r2SCAN gives a Ga atom (with a share of the trapped electrons; neighbours O at 1.88, 1.89, 2.17 and 2.28 Å; nearest metal Zn at 2.30 Å; 2.79 Å from the defect) at an O vacancy holding one H (charge -1; as H on metal; the missing O was bonded to 3 Ga; nearest metals Ga at 1.5 Å, Ga at 2.0 Å, Zn at 2.7 Å, Ga at 2.8 Å and Zn at 3.4 Å) in amorphous gallium-zinc oxide (2:1 Ga:Zn) (remark: not checked against measurements; a learned potential made the glass; metals trap two of the electrons; without the cell's charged background, about 0.2 eV higher per unit of positive charge; with the core hole its sign may differ) a Ga 1s binding energy shift without final-state effects, relative to the Ga average in the defect-free film of -0.50 eV and a Ga 1s BE shift (initial state only, same atom, defective minus pristine) of -0.11 eV.
r2SCAN predicts that a Ga atom (bonded to 4 O; to 5 O without the defect; 3.94 Å from the defect) at interstitial H (charge -1; as a hydroxyl; nearest metals Ga at 2.4 Å, Ga at 2.5 Å, Ga at 2.9 Å, Ga at 3.0 Å and Ga at 3.2 Å) in amorphous Ga-Zn oxide (Ga:Zn = 5:1) (remark: not checked against measurements; a learned potential made the glass; metals trap two of the electrons; includes a lasting rearrangement of the glass; without the cell's charged background, about 0.2 eV higher per unit of positive charge; with the core hole its sign may differ) has a Ga 1s binding energy shift without final-state effects, relative to the Ga average in the defect-free film of 0.14 eV and a Ga 1s BE shift (initial state only, same atom, defective minus pristine) of 0.02 eV.
r2SCAN gives a Ga atom (bonded to 4 O; 3.14 Å from the defect) at interstitial H (charge -1; as H on metal; nearest metals Zn at 1.7 Å, Zn at 1.8 Å, Ga at 3.0 Å, Ga at 3.1 Å and Ga at 3.1 Å) in amorphous Ga-Zn oxide (Ga:Zn = 1:1) (remark: not checked against measurements; a learned potential made the glass; usually not the lowest form at this charge; without the cell's charged background, about 0.2 eV higher per unit of positive charge; with the core hole its sign may differ) a Ga 1s binding energy shift without final-state effects, relative to the Ga average in the defect-free film of 0.14 eV and a Ga 1s BE shift (initial state only, same atom, defective minus pristine) of -0.08 eV.
r2SCAN gives a Ga atom (bonded to 4 O; 3.54 Å from the defect) at interstitial H (charge -1; as a hydroxyl; nearest metals Ga at 2.5 Å, Ga at 2.6 Å, In at 2.9 Å, In at 3.1 Å and Ga at 3.3 Å) in amorphous In-Ga oxide (In:Ga = 1:2) (remark: not checked against measurements; a learned potential made the glass; it may ionize in a larger cell; metals trap two of the electrons, and in HSE06 such forms are almost never as stable as charge +1; without the cell's charged background, about 0.2 eV higher per unit of positive charge; with the core hole its sign may differ) a Ga 1s binding energy shift without final-state effects, relative to the Ga average in the defect-free film of -0.11 eV and a Ga 1s BE shift (initial state only, same atom, defective minus pristine) of 0.10 eV.